DFT results

## LaGaO3/BiAlO3 on BiAlO3(001)
a dielectric-dependent hybrid with spin–orbit coupling results
remark: this method failed a lab check: barrier for electrons
CBO (BiAlO<sub>3</sub> − LaGaO<sub>3</sub>): -1.199 eV

## PtTe2 on GaN(10-10)
DFT (r2SCAN) results
interfacial energy γ: 1.79 J/m^2

## Rh2Sn on AlGaN2(000-1)
r2SCAN with HSE06 band edges results
remark: this method failed its lab check
n-type Schottky barrier height: 2.47 eV
p-type Schottky barrier height: 1.71 eV

## largely disordered AlSc/a-ZrO<sub>2</sub> stack, with 4.5 O/nm² at the interface
r2SCAN with HSE06 band edges results
remark: a learned potential made the glass; doubtful
p-type Schottky barrier height: 4.387 eV

## NiTe<sub>2</sub>/WS<sub>2</sub> monolayer junction
r2SCAN+rVV10 with HSE06 band edges results
remark: this method failed a lab check: a barrier's change between two contacts, against spectra
n-type Schottky barrier height: 0.842 eV
p-type Schottky barrier height: 1.224 eV

## Sr<sub>3</sub>P<sub>2</sub>O<sub>8</sub> (0001) with a Cu<sub>3</sub>Sn (100) overlayer
r2SCAN+rVV10 with HSE06 band edges results
remark: this method failed a lab check: a barrier's change between two metals on one substrate
n-type Schottky barrier height: 4.94 eV
p-type Schottky barrier height: 2.59 eV

## ZnPS<sub>3</sub>/WSi<sub>2</sub>N<sub>4</sub> bilayer
r2SCAN+rVV10 with HSE06 band edges results
remark: this method failed a lab check: barrier for holes
VBO (WSi<sub>2</sub>N<sub>4</sub> − ZnPS<sub>3</sub>): 1.076 eV

## PtTeSe/PdS<sub>2</sub> bilayer
r2SCAN+rVV10 with HSE06 band edges results
CBO (PtTeSe − PdS<sub>2</sub>): -0.446 eV

## Rh<sub>2</sub>Si–Si (001) interface, with In segregation
r2SCAN with HSE06 band edges results
remark: this method failed its lab check
n-type Schottky barrier height: 0.63 eV
p-type Schottky barrier height: 0.49 eV

## VZn<sub>3</sub>–3C-SiC (110) interface
r2SCAN with HSE06 band edges results
remark: this method failed its lab check
n-type Schottky barrier height: 0.50 eV
p-type Schottky barrier height: 1.72 eV

## P4/mbm Nb3Si2(100) on P6/mmm ThIr5(10-10)
r2SCAN+rVV10 results
interfacial work of separation: 4.92 J/m^2
minimum distance across the interface d<sub>min</sub>: 2.26 angstrom
contact potential difference Φ(Nb<sub>3</sub>Si<sub>2</sub>) − Φ(ThIr<sub>5</sub>): -2.19 eV

## NbP (103)/FePt (100)
r2SCAN+rVV10 results
interfacial work of separation: 3.58 J/m^2
minimum distance across the interface d<sub>min</sub>: 2.28 angstrom
contact potential difference Φ(NbP) − Φ(FePt): 0.24 eV

## In on CdZnTe2(110)
DFT (r2SCAN) results
interfacial energy γ: -0.08 J/m^2

## Sr<sub>3</sub>SnO (110)/Sn (100)
r2SCAN+rVV10 results
interfacial work of separation: 1.24 J/m^2
minimum distance across the interface d<sub>min</sub>: 2.84 angstrom
contact potential difference Φ(Sr<sub>3</sub>SnO) − Φ(Sn): -2.10 eV

## CsH (110) grown on Cs<sub>2</sub>O (0001)
r2SCAN+rVV10 with HSE06 band edges results
VBO (CsH − Cs<sub>2</sub>O): -1.28 eV
CBO (CsH − Cs<sub>2</sub>O): -0.33 eV

## MoN-terminated MoN (11−20)–Pb (001) interface
r2SCAN+rVV10 results
interfacial work of separation: 1.55 J/m^2
effective work of adhesion min(W<sub>sep</sub>, 2γ_metal): 0.93 J/m^2
contact angle: 0 °
interface spacing: 2.30 angstrom